Simulation summary

When the (11-20) surface of rhombohedral MgRh4Sb2Y (R-3m) (thickness t = 11.1 Å) is calculated with DFT-HSE06 (remark: doubtful: it includes the strain energy of another functional's geometry), the surface energy σ is 1.20 J/m^2.

We ran DFT-r2SCAN on the (11-20) surface of trigonal BiInSn (P3m1) (thickness t = 5.1 Å) and found that its surface energy σ is 0.24 J/m^2.

We ran HISS on the (11-20) surface of La4Zn3Ga (R-3m) (13.1 Å film) (remark: doubtful: it includes the strain energy of another functional's geometry) and found that its surface energy σ is 0.84 J/m^2.

We ran DFT-r2SCAN on the (100) surface of Ti2NiZn5 (I4/mmm) (5.7 Å film) and found that its surface energy σ is 1.63 J/m^2.